Calculated properties

Hf$_{2}$N$_{2}$S in Immm, electrons in the conduction band
functional: HSE06+SOC
(S²σ/τ)_max at T = 300 K: 17 ×10¹⁰ W/(m K² s)
(S²σ/τ)_max at T = 600 K: 51 ×10¹⁰ W/(m K² s)
(S²σ/τ)_max at T = 900 K: 86 ×10¹⁰ W/(m K² s)